Computed values

Calculations on Ba3 Ni2 O6 Zn1 in C2 with HSE06 yield a transverse wave speed c_T in a polycrystalline solid of 2.489 km s⁻¹ and a θ_D from elastic constants of 325.1 K.